First-principles data

compound, symmetry, case, theory, vacuum work function [eV], expt.
C15 Ir2Zr, -, (211) facet, DFT-r2SCAN, 4.3, -
Ga4Ni2Lu3, Pnma, "(001) facet, no spin", DFT-r2SCAN, 3.5, -
A15 SnNb3, -, (221) facet, r2SCAN+rVV10, 4.0, -
Ti2NiAl3, P4/mmm, "(110) surface, no spin", DFT-r2SCAN, 4.3, -
Ba2Al7Si, P-4m2, (112) surface, DFT-r2SCAN, 3.6, -
LaGe, Pnma, (010) facet, DFT-r2SCAN, 2.8, -
Ti9O2N4, P-3c1, (01-14) facet, DFT-r2SCAN, 3.0, -
Mn2Pt5Zn, Pbam, (201) surface, DFT-r2SCAN, 5.0, -
Cr3B4, Immm, (015) facet, DFT-r2SCAN, 4.9, Cr3B4 (Immm): work function 3.12 eV (extrapolated to 0 K from linear high-temperature dependence)
EuH, Fm-3m, (211) facet, DFT-r2SCAN, 2.6, -
Pt2Mo-type Ni2V, -, "(001) facet, no spin", r2SCAN+rVV10, 5.0, -
CuPdTi4, Cmmm, (131) facet, DFT-r2SCAN, 4.2, -
ordered Ta0.5Nb0.5Tc, Fm-3m, (331) facet, DFT-r2SCAN, 4.2, -
Cd2PdDy, Cmcm, (131) facet, DFT-r2SCAN, 3.7, -
Ti3VMo, P21/m, (100) surface, DFT-r2SCAN, 3.6, -
Sc3N2, R-3m, (0001) surface, DFT-r2SCAN, 3.7, -
alpha-PtZr, -, (110) facet, r2SCAN+rVV10, 4.4, -
TiTe5, Cmcm, (041) facet, r2SCAN+D4, 4.6, -
Ti4GeSi7, P-1, (223) surface, DFT-r2SCAN, 4.5, -
NbTiC2, R-3m, (10-14) facet, DFT-r2SCAN, 3.8, -
Sn2CdAs2, R-3m, (01-15) facet, r2SCAN+rVV10, 4.2, -
Ni2PtGa, P4/mmm, (111) surface, DFT-r2SCAN, 4.9, -
Ga7Pd4Y3, C2/m, (112) facet, r2SCAN+rVV10, 4.1, -
CdAuCa, Pnma, (112) facet, DFT-r2SCAN, 3.5, -